With r2SCAN, we obtain for tetragonal SbPS in P4/nmm (remark: doubtful: it includes the strain energy of another functional's geometry) an enthalpy of formation of 0.19 eV atom⁻¹. Calculations on ZrSi2 in P6422 with MS0 yield an enthalpy of formation of -0.35 eV atom⁻¹. When ZrSi2 (Cmcm) is measured, the formation enthalpy is -162 kJ/mol. With PBEsol, we obtain for tetragonal CaIn₂S₄ (calcium indium sulfide) in I422 an enthalpy of formation of -0.96 eV atom⁻¹. Calculations on monoclinic GaAsO₄ (gallium(III) arsenate) in P2₁/c with PBEsol yield an enthalpy of formation of -1.58 eV atom⁻¹. When GaAsO4 (P3121) is measured, the formation enthalpy is -240.6 kcal/mol (298 K). With r2SCAN+D3(BJ), we obtain for monoclinic Ga₅P₂As₂Sb in C2 (remark: doubtful: it includes the strain energy of another functional's geometry) an enthalpy of formation of -0.40 eV atom⁻¹. With MACE-MPA-0 (machine-learned potential), we obtain for Ca2BiPO6 in Cmc21 an enthalpy of formation of -2.68 eV atom⁻¹. With rev-vdW-DF2, we obtain for orthorhombic Li₂Pt₃Ti in Cmmm (remark: doubtful: it includes the strain energy of another functional's geometry) an enthalpy of formation of -0.77 eV atom⁻¹. Calculations on rhombohedral ScKSSe in R3m with WC (remark: doubtful: it includes the strain energy of another functional's geometry) yield an enthalpy of formation of -1.74 eV atom⁻¹. Calculations on trigonal Mo₂TaSe₂Te₄ in P3m1 with HSE06 (remark: doubtful: it includes the strain energy of another functional's geometry) yield an enthalpy of formation of -0.53 eV atom⁻¹. With RPA@PBEsol, we obtain for orthorhombic AlMnB in Cmmm (remark: doubtful: it includes the strain energy of another functional's geometry) an enthalpy of formation of -0.34 eV atom⁻¹. With WC, we obtain for CaZnPH in P63mc (remark: doubtful: it includes the strain energy of another functional's geometry) an enthalpy of formation of -0.76 eV atom⁻¹. With MACE-MPA-0 (machine-learned potential), we obtain for CdSnAs2 in Ama2 an enthalpy of formation of -0.11 eV atom⁻¹. As measured, CdSnAs2 (I-42d) has a formation enthalpy of -60.7 kJ/mol. With SCAN, we obtain for tetragonal MoAlZrN₃ in I4mm (remark: doubtful: it includes the strain energy of another functional's geometry) an enthalpy of formation of -1.15 eV atom⁻¹. Calculations on monoclinic As₂Se₅ (diarsenic pentaselenide) in C2/m with r2SCAN+D3(BJ) (remark: doubtful: it includes the strain energy of another functional's geometry) yield an enthalpy of formation of -0.03 eV atom⁻¹. With PET-MAD-S 1.6 (machine-learned potential), we obtain for 1T-titanium(IV) selenide in P3̄m1 (remark: doubtful: it includes the strain energy of another functional's geometry) an enthalpy of formation of -1.31 eV atom⁻¹. Calculations on tetragonal Rh₅Ni₃ in P4/mmm with PBEsol yield an enthalpy of formation of 0.05 eV atom⁻¹.